## Ga₃AlAs₂Sb₂ in P3m1, no. 156, (11-20) surface plane, 8.4 Å film
DFT-PBE results
electron affinity: 3.91 eV